Calculated properties

SrNiHgGa2 in P4/mmm by r2SCAN meta-GGA -> volume 22 Å³/atom
tetragonal ZnMgGeSiAs$_4$ in I$\bar{4}$, +2.4% uniaxial deformation along [110] by MACE-MPA-0 (machine-learned potential) -> volume 24 Å³/atom